Simulation summary

r2SCAN+rVV10 run on Cd1 Mg1 Te2 [P-4m2, no. 115] finished: volume = 34.0 Å³ per atom
r2SCAN run on Ni2In-type MnPtGa(10-12) slab finished: workfunction = 4.52 eV
r2SCAN run on Co2 Tb2 Tl1 [Cmmm, no. 65] finished: shear elastic modulus = 37 GPa, elastic modulus (E) = 95 GPa
r2SCAN run on Hf3Zn3N [Fd-3m] finished: ⟨ε2^inter⟩ (λ = 800–2500 nm) = 36.7, average 700–1350 nm optical absorption per particle volume for a small spherical nanoparticle in water = 5.6 μm² per μm³, average 400–700 nm optical absorption per particle volume for a small spherical nanoparticle in water = 18.0 μm² per μm³